DFT results

1. VTaO₄ (space group Cmmm, No. 65), +1% isotropic strain within the (100) plane: PW91 net moment 0.33 μB/atom
2. spinel Sc₂MnS₄: PW91 net moment 0.71 μB/atom